First-principles data

r2SCAN gives BaBe₃O₄H (Pmn2₁) a self-trapped hole (STH) binding energy of 0.60 eV and an ε_STH − ε_VBM of 1.63 eV.

r2SCAN gives potassium iodate (R3c) a self-trapped hole (STH) binding energy of 0.23 eV and an ε_STH − ε_VBM of 1.67 eV.